InGaTe5 (I-4), (100) surface, 4.0 Å film
functional: DFT-PBEsol
remark: doubtful: the cell's symmetry or starting geometry may have kept it from a lower structure
ionization potential: 4.93 eV

trigonal platinum dibismuthide (P31m), indium substituting for bismuth (InBi) (site 2 of 3), on 1 of 18 sublattice sites
functional: WC
remark: doubtful: it includes the strain energy of another functional's geometry
substitution energy: 0.04 eV

chalcopyrite AgInSe2 (I-42d)
functional: DFT-PBE
lattice constant a: 6.214 Å
lattice constant c: 11.92 Å
experiment: a = 6.102, c = 11.69 Å (chalcopyrite, 298 K)

c-boron nitride
functional: hybrid DFT (HSE06)
calculated band gap: 5.91 eV
experiment: band gap = 6.4 eV (zincblende, 300 K, indirect)